Q: What does PET-MAD-S 1.6 (machine-learned potential) give for Ir4ZrGa3 (space group Im-3m)?
A: The formation energy per atom is -0.57 eV per atom.

Q: What does PBEsol give for Sr2HfTiO6 (space group Pmm2) (remark: doubtful: it includes the strain energy of another functional's geometry)?
A: The formation energy per atom is -3.46 eV per atom.